DFT results

crystal & symmetry & case & theory & remark & net spin magnetisation per cell [Bohr magnetons] & largest local magnetic moment (spin contribution) [Bohr magnetons] \\
\hline
LN-type zinc metatitanate & - & Al_Zn center, doped with 25% aluminum & PBE+rVV10L & - & 0.997 & 0.414 \\
Al6P5N & P31m & Va_Al⁰ center (site 1 of 3), 36 atoms per supercell & DFT (r2SCAN) & doubtful: the moment doesn't fit the electron count, so bands are partly filled on this k-mesh & 2.741 & 0.303 \\
SnSSe & P3m1 & As_S center (site 2 of 2), 1 out of 8 & revTPSS & doubtful & 0.103 & 0.018 \\
manganese sulfide (MnS) & R-3m & B_i⁰ center, 28 atoms per supercell & RPBE & - & 3 & 4.235 \\
wurtzite InN & P63mc & C substituting for N, 5.56% C & DFT (r2SCAN) & doubtful: the moment doesn't fit the electron count, so bands are partly filled on this k-mesh & 0.868 & 0.179 \\
4H-zinc sulfide & P63mc & Cl_S center (site 2 of 2), 25% Cl doping, +2.4% biaxial strain in the (0001) plane & hybrid DFT (HSE06) & doubtful & 0.125 & 0.048 \\
GeSi2N4 & Pm & Sb_Ge center (site 2 of 2), 1 out of 4 & DFT (LDA) & - & 1 & 0.183 \\
defect chalcopyrite HgGa2Se4 & I-4 & Sn substituting for Ga (site 2 of 2), 1 in 10 & PBE+D3(BJ) & - & 0.925 & 0.155 \\
ordered Ba0.5Ca0.5F2 & R-3m & Lu_Ba center, 1 out of 4 & PBEsol+D3(BJ) & doubtful & 0.112 & 0.025 \\
inverse spinel magnesium orthostannate & Imma & Cu_Mg center (4-fold site), 1 out of 8 & DFT (LDA) & - & 1 & 0.608 \\
sodium manganese dioxide (NaMnO2) & P2/c & O_i⁰ center, 32 atoms per supercell & DFT (r2SCAN) & - & 0.000 & 3.212 \\
ordered GaP0.25As0.75 & R3m & Sn_As center (site 1 of 3), 1 out of 12 & MS2 & doubtful: the moment doesn't fit the electron count, so bands are partly filled on this k-mesh & 0.556 & 0.138 \\
cesium aluminate (CsAlO2) & Fd-3m & Sn_Al center, 1 out of 8 & MS2 & - & 1 & 0.239 \\
scandium chloride (ScCl3) & R-3 & Se_Cl center, 1-in-24 doping, with +1.5% equibiaxial strain parallel to (0001) & DFT (PBEsol) & - & 1 & 0.794 \\
ordered W0.5Mo0.5O2 & P-6m2 & Va_Mo⁰ center, 24 atoms per supercell & PBE+D3(BJ) & doubtful & 0.122 & 0.029 \\
AlGaScN3 & I4mm & Hg_Al center, 1-in-5 doping, with -2% equibiaxial strain parallel to (001) & DFT (PBEsol) & doubtful: the moment doesn't fit the electron count, so bands are partly filled on this k-mesh & 0.869 & 0.112 \\
AlBN2 & Pm & C_N center (4-fold site), 1 out of 16 & DFT (PBE) & - & 1 & 0.520 \\
AlSb & P3m1 & neutral Al-on-Sb antisite, under +1% of biaxial strain in the (0001) plane, 36-atom cell & DFT (PBE) & doubtful: the moment doesn't fit the electron count, so bands are partly filled on this k-mesh & 0.728 & 0.046 \\
GaAl3N4 & P-43m & Si substituting for Al, 1 in 12 & DFT (PBEsol) & doubtful: the moment doesn't fit the electron count, so bands are partly filled on this k-mesh & 0.703 & 0.018 \\
ordered Si2.5Ge0.5N4 & I-4 & In_Si center (site 2 of 2), doped with 10% indium & mBJ & - & 1 & 0.115 \\
rocksalt sodium fluoride & - & Va_Na⁰ center, 32 atoms per supercell & PW91 & - & 1 & 0.096 \\
SnSiO4 & Cmmm & neutral Si vacancy, 24-atom cell & DFT (r2SCAN) & - & 4 & 0.533 \\
WMoS2Se2 & P3m1 & neutral S-on-W antisite, 24-atom cell & optB86b-vdW & doubtful: the moment doesn't fit the electron count, so bands are partly filled on this k-mesh & 0.542 & 0.080 \\
β-germanium nitride & P63/m & Al_Ge center, 1 out of 12 & vdW-DF-cx & doubtful: the moment doesn't fit the electron count, so bands are partly filled on this k-mesh & 0.805 & 0.182 \\
ordered Ba0.5Sr0.5HfO3 & Cmmm & N_O center (site 2 of 3), doped with 8.33% nitrogen & DFT (PBE) & - & 1 & 0.588 \\
MoZnBa2O6 & Fm-3m & Va_Mo⁰ center, 40 atoms per supercell & DFT (LDA) & - & 1.997 & 0.219 \\
YCaNa3Se4 & P-43m & Ca_Y⁰ center, 36 atoms per supercell & rSCAN & - & 0.998 & 0.085 \\
cubic yttrium oxide & - & H_i⁰ center, 40 atoms per supercell & WC & - & 1 & 0.190 \\
In3ScO6 & R3 & Va_In⁰ center (site 3 of 3), 30 atoms per supercell & DFT (PBE) & - & 2.999 & 0.524 \\
thallium chloride (TlCl) & Fm-3m & Te_Cl center, 1 out of 16 & DFT (PBEsol) & - & 1 & 0.241 \\
TiNbCo4 & F-43m & neutral Ti vacancy, 24-atom cell & DFT (PBEsol) & doubtful & 2.379 & 0.407 \\
BaSr2Ti3O9 & P-3m1 & V substituting for Ti (site 2 of 2), 1 in 6 & DFT (PBE) & doubtful: the moment doesn't fit the electron count, so bands are partly filled on this k-mesh & 0.500 & 0.504 \\